Simulation summary

Ti2N2O(010) surface (Cmc21, No. 36), t_film = 9.0 Å
functional: LDA
remark: doubtful: it includes the strain energy of another functional's geometry
E_surf: 1.56 J/m²

LaNi2Si2 (P4/nmm), (100) surface, 8.1 Å film
functional: HSE06
remark: doubtful: it includes the strain energy of another functional's geometry
E_surf: 1.40 J/m²

intermetallic Sc4RhCu2Ga(10-10) surface (R-3m, No. 166), t_film = 6.6 Å
functional: PBEsol
E_surf: 1.65 J/m²

Pb2SeTe (I41/amd), (101) surface, 11.2 Å film
functional: PET-MAD-S 1.6 (machine-learned potential)
E_surf: 0.21 J/m²

magnesium nickel oxide (Mg4NiO5) (C2/m, No. 12), (100)-oriented surface, t_film = 17.1 Å
functional: vdW-DF-cx
remark: doubtful: it includes the strain energy of another functional's geometry
E_surf: 3.55 J/m²

CoNi3 (Imm2), (100) surface, 6.1 Å film
functional: r²SCAN
E_surf: 2.47 J/m²

ZrTiN (Pmmn), (100) surface, 9.5 Å film
functional: r2SCAN+SOC
E_surf: 2.50 J/m²

francium cadmium iodide (FrCdI3) (C2/m, No. 12), (001)-oriented surface, t_film = 12.2 Å
functional: MS1
remark: doubtful: it includes the strain energy of another functional's geometry
E_surf: 0.04 J/m²

TaCu (P4/nmm), (101) surface, 10.4 Å film
functional: HSE06
remark: doubtful: it includes the strain energy of another functional's geometry
E_surf: 2.39 J/m²

Y2Cu2GeSn(11-20) surface (P3m1, No. 156), t_film = 4.4 Å
functional: PBEsol
E_surf: 1.41 J/m²

calcium carbide (CaC6) (R-3m, No. 166), (10-10)-oriented surface, t_film = 5.0 Å
functional: PBEsol
E_surf: 2.75 J/m²

PdAgF4 (C2/m), (100) surface, 7.1 Å film
functional: r²SCAN
remark: doubtful: it includes the strain energy of another functional's geometry
E_surf: 0.19 J/m²

lithium strontium ruthenium oxide (LiSr2RuO6) (I4/m, No. 87), (100)-oriented surface, t_film = 5.4 Å
functional: r²SCAN
E_surf: 0.95 J/m²

intermetallic Sc8AgGa2(110) surface (C2/m, No. 12), t_film = 13.3 Å
functional: HSE06
remark: doubtful: it includes the strain energy of another functional's geometry
E_surf: 1.34 J/m²

CsCuF3 (I4/mcm), (100) surface, 6.5 Å film
functional: PET-MAD-S 1.6 (machine-learned potential)
E_surf: 0.32 J/m²

K2LiInAs2 (Cmce), (110) surface, 9.9 Å film
functional: PET-MAD-S 1.6 (machine-learned potential)
E_surf: 0.53 J/m²

Nb2V2CN3(11-20) surface (P3m1, No. 156), t_film = 5.8 Å
functional: r²SCAN
E_surf: 2.64 J/m²

potassium copper selenide (KCuSe) (P63/mmc, No. 194), (11-20)-oriented surface, t_film = 8.2 Å
functional: HSE06
E_surf: 0.33 J/m²

Sc3Si (Pnma), (001) surface, 8.4 Å film
functional: MACE-MPA-0 (machine-learned potential)
E_surf: 1.34 J/m²

intermetallic Mg8In3(100) surface (C2/m, No. 12), t_film = 4.8 Å
functional: r²SCAN
E_surf: 0.77 J/m²

intermetallic Pt3Al2(0001) surface (P63/mmc, No. 194), t_film = 6.5 Å
functional: HSE12
remark: doubtful: it includes the strain energy of another functional's geometry
E_surf: 1.12 J/m²

HfZrCSi(110) surface (P4/mmm, No. 123), t_film = 7.5 Å
functional: HSE06
remark: doubtful: it includes the strain energy of another functional's geometry
E_surf: 1.05 J/m²

Ti2VSi2Ge(010) surface (Cmmm, No. 65), t_film = 6.4 Å
functional: PBEsol
E_surf: 1.31 J/m²

MgSn4Te5 (R-3m), (11-20) surface, 6.6 Å film
functional: HSE06
remark: doubtful: it includes the strain energy of another functional's geometry
E_surf: 0.38 J/m²

La2GeS5(100) surface (Pbam, No. 55), t_film = 7.7 Å
functional: optB88-vdW
remark: doubtful: it includes the strain energy of another functional's geometry
E_surf: 0.66 J/m²

alpha-Ti(10-11) surface (P63/mmc, No. 194), t_film = 6.6 Å
functional: SevenNet-l3i5 (machine-learned potential)
E_surf: 1.19 J/m²
measured: Ti (P63/mmc): mean surface energy 1.7 J/m²

cesium chloride (CsCl2) (C2/m, No. 12), (010)-oriented surface, t_film = 9.4 Å
functional: PBEsol
E_surf: 0.22 J/m²

La3B2N4(100) surface (Immm, No. 71), t_film = 5.4 Å
functional: r2SCAN+SOC
remark: doubtful: the cells may differ in a second way, such as a distortion that only some of them made, so their differences needn't come from the stated change
E_surf: 1.38 J/m²

TiPSe(100) surface (Immm, No. 71), t_film = 10.0 Å
functional: r²SCAN
E_surf: 1.14 J/m²

intermetallic Ag4Al3(100) surface (C2/m, No. 12), t_film = 11.0 Å
functional: PET-OMat-S (machine-learned potential)
E_surf: 0.84 J/m²

intermetallic WCoNi2(100) surface (I4/mmm, No. 139), t_film = 7.0 Å
functional: HSE06
remark: doubtful: it includes the strain energy of another functional's geometry
E_surf: 3.04 J/m²

Ta4MoC4 (I4/m), (100) surface, 13.8 Å film
functional: PBEsol
E_surf: 2.95 J/m²